hydroxylated α-cristobalite SiO₂(101) (single silanols, 4.9 OH/nm²), N atom (in C7H12HfNO; bonded to 2 C and Hf) of the adsorbed product of the step O-Hf(C5H5)(NMe2)2* + H2O → O-Hf(C5H5)(NMe2)(OH)* + HNMe2 (earlier: HfCp(NMe2)3 binds at O-H and loses NMe2 as HNMe2), coverage = 0.61/nm2
functional: HSE06 ΔSCF on r2SCAN+rVV10 geometries
remark: not checked against measurements; the product may have lower forms
core-level N 1s binding-energy shift relative to N bonded to 2 C and Hf in gaseous HfCp(NMe2)3, a mean over 3 such atoms: 0.63 eV